formula	space group	system	functional	remark	result
PdSn	Pnma	(001) surface, 12.6 Å film	GGA-PBE	-	density of states within about 0.2 eV of the Fermi level 0.461 states/eV per atom
InAlPSb	P3m1	-	GGA-PBEsol	-	density of states within about 0.2 eV of the Fermi level 0.105 states/eV per atom; shear modulus (Hill average) 24.59 GPa; Young's modulus (Hill average) 63.95 GPa; elastic constant C11 83.75 GPa; elastic constant C12 38.44 GPa; elastic constant C13 31.00 GPa
AuCuSn2	P-3m1	(10-10)-oriented surface, 7.5 Å film	GGA-PBEsol	-	density of states within about 0.2 eV of the Fermi level 0.566 states/eV per atom
NbSe2	P63/mmc	sheet, 3 layers	PBE+D3(BJ)	-	density of states within about 0.2 eV of the Fermi level 0.864 states/eV per atom
SrPdZnSi2	I-4m2	(100) surface, 8.5 Å film	GGA-PBE	-	density of states within about 0.2 eV of the Fermi level 0.414 states/eV per atom
Ru2PtNi	P4mm	(110)-oriented surface, 5.7 Å film	GGA-PBEsol	-	density of states within about 0.2 eV of the Fermi level 1.268 states/eV per atom
B20 AuBe	-	-	DFT-LDA	-	density of states within about 0.2 eV of the Fermi level 0.255 states/eV per atom
L12 LaSn3	Pm-3m	-	GGA-PBEsol	doubtful	density of states within about 0.2 eV of the Fermi level 0.584 states/eV per atom; mean Fermi velocity 6.271 10⁵ m/s